Mg-Y-Ag compound MgY2Ag (P4/mmm) by r2SCAN -> room-temperature resistivity 42 μΩ·cm
La-Ag-Cu-Zn compound LaAgCuZn3 (P-6m2) by r2SCAN -> room-temperature resistivity 22 μΩ·cm
B4N3As (P3m1), ε_biax = +2.4% in the (0001) plane by r2SCAN -> room-temperature resistivity 69 μΩ·cm
TaMoRu3Co3 (P4mm) by PBEsol -> room-temperature resistivity 16 μΩ·cm
ZrTiMoPd (F-43m), on the lattice of ZrTiMoCu by PBEsol -> room-temperature resistivity 12 μΩ·cm
zirconium titanium silicide (ZrTiSi) (P-62m) by PBEsol -> room-temperature resistivity 36 μΩ·cm
Ag-Al compound AgAl3 (C2/c), cell parameters taken from CuAl3 by r2SCAN -> room-temperature resistivity 6 μΩ·cm
scandium zirconium tin nitride (ScZrSnN) (P-6m2) by PBEsol -> room-temperature resistivity 24 μΩ·cm
lanthanum magnesium nitride (La3MgN) (P4/mmm), cell parameters taken from La3ZnN by r2SCAN -> room-temperature resistivity 52 μΩ·cm
Sc3IrGaAl2Ge2 (Amm2) by r2SCAN -> room-temperature resistivity 42 μΩ·cm
SrCa2Au3 (P4/mmm) by r2SCAN -> room-temperature resistivity 13 μΩ·cm
Au-Zr-Al compound Au2ZrAl (P4/mmm) by PBEsol -> room-temperature resistivity 18 μΩ·cm
Ta2Ge (I4/mcm), on the lattice of Hf2Ge by PBEsol -> room-temperature resistivity 105 μΩ·cm [measured: unstrained Ta2Ge (phase not stated): resistivity = 330 μΩ cm (298 K)]
yttrium nickel silicide (Y2Ni2Si) (Immm), cell parameters taken from Sc2Ni2Si by r2SCAN -> room-temperature resistivity 24 μΩ·cm
VTaCB (P-6m2) by r2SCAN -> room-temperature resistivity 16 μΩ·cm
Sr-Pd-Al compound SrPdAl3 (I4mm) by PBEsol -> room-temperature resistivity 14 μΩ·cm
Y-Rh-Au-Al compound Y2RhAuAl4 (Amm2) by r2SCAN -> room-temperature resistivity 30 μΩ·cm
W-Ru-Al compound WRuAl2 (Ama2) by PBEsol -> room-temperature resistivity 128 μΩ·cm
SrCu2Ga (R-3m) by PBEsol -> room-temperature resistivity 14 μΩ·cm
titanium nickel silicide (TiNi2Si) (P6_3/mmc), cell parameters taken from ScNi2Si by PBEsol -> room-temperature resistivity 51 μΩ·cm
Mg-Ag-Pd compound Mg6Ag2Pd (P-3m1), cell parameters taken from Mg6Rh2Pd by r2SCAN -> room-temperature resistivity 4 μΩ·cm
Ta4SnC2P (P-6m2) by PBEsol -> room-temperature resistivity 22 μΩ·cm
Mg-Sc-Ag compound MgSc2Ag (Fm-3m) by r2SCAN -> room-temperature resistivity 30 μΩ·cm
Zr-Ag-In compound Zr2AgIn (Cmmm), cell parameters taken from Zr2ZnIn by PBEsol -> room-temperature resistivity 28 μΩ·cm